(011̄2)-oriented huntite-type LaSc₃B₄O₁₂ surface, terminated by half a layer of O, with ScB, half a layer of O and O beneath, from the bulk band edges | HSE06 | ionization potential (IP): 7.2 eV
(100)-oriented γ-BaP₂O₆ surface, O-terminated, with O and Ba beneath, from the bulk band edges | r²SCAN | ionization potential (IP): 7.3 eV
SrTi(BO3)2 (space group R-3), (0001) surface, ending in half a plane of Sr over BO3, from the bulk band edges | r²SCAN | ionization potential (IP): 4.8 eV
(100)-oriented SrTe₃O₈ surface (space group P4₂/m), terminated by half a layer of O, with O and 2 O beneath, from the bulk band edges | HSE06 | ionization potential (IP): 8.1 eV
(001)-oriented CoBF₅ surface (space group C2/c), terminated by half a layer of Co, with F beneath, from the bulk band edges | r²SCAN+U | ionization potential (IP): 7.9 eV
(101)-oriented tetragonal As₂O₅ surface, As-terminated, with O and O beneath, from the bulk band edges | r²SCAN | ionization potential (IP): 8.4 eV
(001)-oriented BiInPd₂Hf₂ surface (space group I4̄2d), terminated by half a layer of Pd, with Hf₂InBi beneath, from the bulk band edges | HSE06 | ionization potential (IP): 4.2 eV
(101̄1)-oriented hexagonal delafossite CuYO₂ surface, terminated by half a layer of Y, with O beneath, from the bulk band edges | r²SCAN | ionization potential (IP): 3.3 eV
(111)-oriented Os₂La₃O₁₀ surface (space group C2/m), terminated by half a layer of O, with O, La, OsO, O and O beneath, from the bulk band edges | r²SCAN | ionization potential (IP): 5.0 eV
open-framework Si (Si24) (space group Cmcm), (001) surface, Si-terminated, with Si and Si beneath, from the bulk band edges | HSE06 | ionization potential (IP): 4.9 eV [experiment: Si (Fd-3m): ionisation energy = 5.15 eV (single crystal, (001) face, 2x1 reconstructed clean surface)]
(010)-oriented triclinic V₂Sr₂O₇ surface, O-terminated, with 2 O beneath, from the bulk band edges | HSE06 | ionization potential (IP): 8.5 eV
(101)-oriented InNi₂Zr₂Sb surface (space group I4̄2d), ZrSb-terminated, with Ni beneath, from the bulk band edges | r²SCAN | ionization potential (IP): 4.3 eV